formula; theory; bulk modulus [GPa]; lab value
C15 MgCu₂; BEEF-vdW; 83; bulk modulus 88 GPa
rhombohedral GeTe; HSEsol, Reuss's bound, as under hydrostatic pressure; 39; bulk modulus 49.9 GPa